DFT results

HSE run on monoclinic In3AlN4 (Cm, #8), substitutional magnesium on the indium site, on the 2a site, fractional coordinates 0, 0, 0 (remark: further charges may be stable) finished: trap level Et − Ev (0/-) = 0.17 eV, trap depth Ec − Et (0/-) = 1.24 eV
r2SCAN with HSE06 band edges run on BaSn(PO4)2 (C2/m), Cl on O's site, site 4i at 0.31 0 0.88 finished: ZPL (h⁺ capture at q = -1) = 4.01 eV, Franck–Condon shift for hole capture at charge -1 = 1.73 eV, ⟨ħω⟩ (h⁺ capture, initial q = -1) = 61 meV, Huang–Rhys factor (lower bound) for hole capture in the -1 charge state = 28.4, crossing-point barrier for nonradiative multiphonon hole capture by the center in charge state -1 = 0.75 eV, emission maximum assuming radiative hole capture by a center of charge -1 = 2.28 eV